We ran ωB97M-V/SMD//B3LYP-D4 with 12 explicit outer waters on the displacement of H2O from [Au(H2O)4]³⁺ by C2H3N3 to form [Au(C2H3N3)(H2O)3]³⁺ in aqueous solution (ligand, in any protonation state: 1,2,4-triazole) (remark: this method missed its lab check; the method's mean absolute error on like measurements is 1.8 log units) and found that its log10 of the stability constant at 25 °C is 8.9 and its standard reaction free energy ΔG° at 25 °C is -50.9 kJ mol⁻¹.